DFT results

At the r2SCAN level, ScZr<sub>2</sub> (space group P6/mmm, #191) shows a cell volume per atom of 23 Å³/atom.

At the r²SCAN+rVV10 level, NbMoTe<sub>4</sub> (space group Pm, #6) shows an intraband plasma frequency of 0.58 eV, an RMS Fermi velocity of 1.69 ×10⁵ m/s, a bulk resistivity × electron mean free path of 276 ×10⁻¹⁶ Ω m², a smallest intraband plasma frequency of 0.48 eV, a ħω_p (max) of 0.64 eV and a product of bulk resistivity and mean free path (ρ<sub>0λ</sub>) along the optimal axis of 215 ×10⁻¹⁶ Ω m².

At the r2SCAN level, Y<sub>3</sub>PdAl<sub>2</sub> (space group P4/mmm, #123) shows a volume-normalised absorption cross-section of a small spherical particle in water over 400–700 nm of 16 μm²/μm³ and a volume-normalised absorption cross-section of a small spherical particle in water over 700–1350 nm of 4.8 μm²/μm³.

At the r²SCAN+rVV10 level, HfTiTe3 (space group P21/m) shows a Hf 5d PDOS at E<sub>F</sub> (states/eV/Hf atom) of 0.83, a Ti 3d PDOS at E<sub>F</sub> (states/eV/Ti atom) of 0.85, a Te 5s PDOS at E<sub>F</sub> (states/eV/Te atom) of 0.006 and a Te 5p PDOS at E<sub>F</sub> (states/eV/Te atom) of 0.098.

At the r²SCAN with spin–orbit coupling level, SrCaSn<sub>2</sub>S<sub>4</sub> (space group P2/m, #10) shows a magnitude of the valence-band spin splitting of 0.00 meV, a linear-in-k valence-band spin-splitting parameter of 0.00 eV Å, a conduction-electron spin splitting of 0.00 meV and a conduction-band spin-splitting coefficient α of 0.00 eV Å.

According to r²SCAN+U, SrCa7Mn5Ti3O24 (space group Cm) has a saturation magnetization of 0.081 T.

According to r2SCAN, Ba3P3N7 (space group P2/c) has a calculated band gap of 3.1 eV.

At the r2SCAN level, Pr2Ir3Ge5 (space group Ibam) shows a shortest Ir–Ge bond length of 2.42 Å and a shortest Pr–Ge bond length of 3.01 Å.

According to r2SCAN, Y<sub>2</sub>Pd<sub>2</sub>Al<sub>3</sub> (space group C2/m, #12) has a volume-normalised absorption cross-section of a small spherical particle in water over 400–700 nm of 22 μm²/μm³ and a volume-normalised absorption cross-section of a small spherical particle in water over 700–1350 nm of 5.4 μm²/μm³.

At the r²SCAN+rVV10 level, CsUTiSe<sub>5</sub> (space group Pmma, #51) shows an intraband plasma frequency of 2.61 eV, an RMS Fermi velocity of 4.54 ×10⁵ m/s, a bulk resistivity × electron mean free path of 49.9 ×10⁻¹⁶ Ω m², a smallest intraband plasma frequency of 0.24 eV, a ħω_p (max) of 4.40 eV and a product of bulk resistivity and mean free path (ρ<sub>0λ</sub>) along the optimal axis of 21.2 ×10⁻¹⁶ Ω m².

According to r2SCAN, GdRu4Sn6 (space group I-42m) has a largest on-site spin moment (sphere-integrated) of 7.11 μB.

According to r²SCAN+rVV10 shifted to the HSE06 gap, ordered In<sub>0.5</sub>Ga<sub>0.5</sub>S (space group C2/c, #15) has an index of refraction at 589 nm for light polarized 4° from the c-axis of 3.04, a RI at 589 nm (almost normal to the bc plane) of 3.02 and a refractive index along the b axis at 589 nm of 3.05.